Calculated properties

hexagonal Ir3 V1(0001) slab (P6₃/mmc), 8.6 Å film; HSE06; work function: 5.6 eV